crystal, system, functional, remark, result
one O atom on free-standing monolayer h-BN with a single B vacancy, -, rev-vdW-DF2 on r2SCAN+rVV10 geometries, "r2SCAN+rVV10 missed the one such barrier measured; a lower path may be missing; partly strain, at r2SCAN+rVV10's lattice constant", energy relative to the free atom (at the transition state for passing through) -5.19 eV; energy relative to ½ O2 (at the transition state for passing through) -2.12 eV; energy relative to an adatom on the pristine sheet (at the transition state for passing through) -3.25 eV
non-crystalline SiO2 with 4.1 surface OH groups per square nanometer, "MoO2Cl2 adsorbed on a full inhibitor layer of dichlorodimethylsilane (bound by SiMe2Cl2 + H* → SiC2H6Cl* + HCl; 2.8 per nm²), less one molecule per cell,, 1.45 nm² cell", HSE06-D3(BJ)//r2SCAN+rVV10, not checked against measurements; one patch of a glass that a learned potential made; the slab has a lower form, molecular adsorption energy (negative if bound) -0.81 eV
the reaction (Cp)* → CHCHCHCHCH* on Mo(110), -, harmonic transition-state theory on rev-vdW-DF2, this method missed its lab check on barriers, log10 of the forward rate constant in s⁻¹ (200 °C) 6.7; log10 of the forward rate constant in s⁻¹ (300 °C) 7.8; log10 of the forward rate constant in s⁻¹ (400 °C) 8.6; log10 of the backward rate constant in s⁻¹ (300 °C) 2.9
CCHC on the (111) surface of rhodium precovered with 4.0 carbon atoms per nm², 1.01 nm² cell, RPBE//rev-vdW-DF2, "the same calculation in rev-vdW-DF2 missed its lab check on clean surfaces; the layer rearranges into a higher form than its reference, and a lower one may exist", formation energy (against CH4(g) and H2(g)) 5.42 eV; change in adsorption energy from the clean surface (positive if weaker) 0.52 eV